DFT (r2SCAN) predicts that cubic TiFeRhSn [F$\bar{4}$3m, no. 216] has a mean Bader charge (Ti) of 1.38 e, a mean Bader charge (Fe) of -0.25 e, a mean Bader charge (Rh) of -1.24 e and a mean Bader charge (Sn) of 0.11 e. DFT (r2SCAN) gives tetragonal ScMg$_{2}$Pd$_{9}$ [P4/mmm, no. 123] an interband ε2 (3 eV) of 10 and an interband ε2 (5 eV) of 5.6. DFT (r2SCAN) predicts that orthorhombic CaIrZn [Imma, no. 74] has a quadrupole coupling size (Zn) of 27.1 MHz and a highest NQR line (Zn) of 7.18 MHz. DFT (r2SCAN) predicts that tetragonal Au(BF$_{4}$)F [P4/n, no. 85] has a density of 5.50 g/cm³. DFT (r2SCAN) gives cubic ZrNi$_{4}$Ag [F$\bar{4}$3m, no. 216] a volume of 13.0 Å³ per atom. r2SCAN+rVV10 gives orthorhombic Ba$_{3}$AlSb$_{3}$ [Cmce, no. 64] a hole mass (along c) of 0.41 m_e, a hole mass (along b) of 1.0 m_e and a hole mass (along a) of 2.2 m_e. DFT (r2SCAN) predicts that Ni4As3SeS4 [R3] has a shear modulus of 61.3 GPa, a Young's modulus of 153 GPa, a Poisson ratio of 0.24, a density of 5.90 g/cm³, a hydrostatic bulk modulus of 99.7 GPa and a universal anisotropy index of 0.02. r2SCAN+rVV10 gives monoclinic K$_{2}$TeI$_{4}$Cl$_{2}$ [C2/m, no. 12] an energy above hull of 33 meV/atom, a cohesive energy of 2.48 eV/atom, a density of 3.93 g/cm³ and a formation energy with spin-orbit coupling of -1.046 eV/atom. r2SCAN + SOC predicts that orthorhombic Fe$_{4}$Zn [Fmmm, no. 69] has a spin magnetisation of 2.05 T. DFT (r2SCAN) predicts that ScCuB4 [Pbam] has an absorption of a small sphere in water (400 to 700 nm) of 16 μm²/μm³ and an absorption of a small sphere in water (700 to 1350 nm) of 8.1 μm²/μm³. DFT (r2SCAN) predicts that tetragonal Y$_{4}$CO$_{2}$N [I4/mmm, no. 139] has an absorption of a small sphere in water (400 to 700 nm) of 20 μm²/μm³ and an absorption of a small sphere in water (700 to 1350 nm) of 20 μm²/μm³. DFT (r2SCAN) gives Ca2Mg12Al7 [P-3] an interband ε2 (0.5 eV) of 56, an interband ε2 (0.75 eV) of 35, an interband ε2 (1 eV) of 44, an interband ε2 (1.25 eV) of 48, an interband ε2 (1.5 eV) of 51 and an interband ε2 (2 eV) of 30. DFT (r2SCAN) predicts that hexagonal ScTiC$_{2}$ [P6$_{3}$/mmc, no. 194] has a bulk modulus of 196 GPa. r2SCAN+rVV10 gives orthorhombic C$_{8}$H$_{12}$N$_{2}$S$_{2}$Zn$_{2}$ [Cmc2$_{1}$, no. 36] a mean electron effective mass of 5.10 electron masses. r2SCAN+rVV10 predicts that rhombohedral Tl$_{3}$La$_{3}$HfS$_{8}$ [R$\bar{3}$m, no. 166] has a formation energy of -1.73 eV per atom. hybrid DFT (HSE06) predicts that Ho3ReO7 [C2221] (remark: 4f levels left out) has a calculated band gap of 1.85 eV. DFT (r2SCAN) predicts that hexagonal ordered Sc$_{5}$Ge$_{1.5}$Si$_{1.5}$ [P$\bar{6}$2m, no. 189] has a field gradient Vzz (Ge) of 8.49 ×10²¹ V/m², a field gradient's asymmetry (Ge) of 0.04, a quadrupole coupling size (Ge) of 40.2 MHz, a highest NQR line (Ge) of 6.70 MHz, a field gradient Vzz (Si) of 3.14 ×10²¹ V/m² and a field gradient's asymmetry (Si) of 0.09. DFT (r2SCAN) predicts that AuPO4 [C2/c] has a mean electron effective mass of 5.00 electron masses. DFT (r2SCAN) predicts that cubic Nb$_{3}$Ni$_{6}$Al$_{2}$ [Im$\bar{3}$m, no. 229] has a plasma frequency of 3.43 eV, a rms Fermi velocity of 2.63 ×10⁵ m/s and a resistivity times mean free path of 12.0 ×10⁻¹⁶ Ω m². r2SCAN+rVV10 gives orthorhombic Rb$_{2}$Hg$_{2}$Bi [Immm, no. 71] a volume of 36.3 Å³ per atom. DFT (r2SCAN) gives hexagonal ScZrCSe [P6$_{3}$mc, no. 186] a quadrupole coupling size (Zr) of 3.85 MHz, a highest NQR line (Zr) of 1.16 MHz, a field gradient Vzz (C) of 0.42 ×10²¹ V/m², a field gradient's asymmetry (C) of 0.00, a field gradient Vzz (Se) of 6.17 ×10²¹ V/m² and a field gradient's asymmetry (Se) of 0.00. r2SCAN+rVV10 predicts that Eu(NO3)3 [P21/c] has an electron mass (along c) of 5.6 m_e and an electron mass (along b) of 49 m_e. r2SCAN+rVV10 predicts that monoclinic PmTb$_{2}$In$_{3}$Te$_{6}$ [C2/m, no. 12] has a states at Fermi level with spin-orbit coupling of 0.02 per eV per atom. DFT (r2SCAN) predicts that NbFeNi [Imma] has a field gradient Vzz (Ni) of 1.22 ×10²¹ V/m², a field gradient's asymmetry (Ni) of 0.08, a quadrupole coupling size (Ni) of 4.77 MHz and a highest NQR line (Ni) of 2.39 MHz.